Calculated properties

crystal; system; theory; remark; result
cubic SrTiO3 (Pm-3m) with Si on 6.25% of the Ti sites (1.0×10²¹ cm⁻³); periodic array of neutral dopants, at the undoped r2SCAN lattice, no spin-orbit coupling; r2SCAN meta-GGA; not checked against measurements; "shift of the valence band edge on doping (aligned at the host's cores) 0.059 eV; spectral weight kept by the valence band edge 98 %; share of the valence band edge on Si 0.0 %; shift of the conduction band edge on doping (aligned at the host's cores) 0.029 eV; spectral weight kept by the conduction band edge 89 %; share of the conduction band edge on Si 0.0 %"
Sb-doped cubic SrTiO3 (Pm-3m) with 6.25% of the Ti sites substituted (1.0×10²¹ cm⁻³); neutral dopants on a regular lattice, r2SCAN cell of the dopant-free crystal, SOC off; LAK on r2SCAN geometries; "not checked against measurements; forms that distort the whole host were lower"; "shift of the valence band edge on doping (aligned at the host's cores) -0.077 eV; spectral weight kept by the valence band edge 99 %; share of the valence band edge on Sb 0.0 %; shift of the conduction band edge on doping (aligned at the host's cores) 0.110 eV; spectral weight kept by the conduction band edge 91 %; share of the conduction band edge on Sb 0.1 %"